Tl at the Σ7 (321)[-111] symmetric tilt grain boundary in fcc Au, substituting for Au 2.6 Å from the boundary plane, one solute atom per 0.95 nm² by r²SCAN (remark: this method missed its lab check) => solute segregation energy, referenced to a substitutional site in bulk Au (negative values favour segregation) -0.22 eV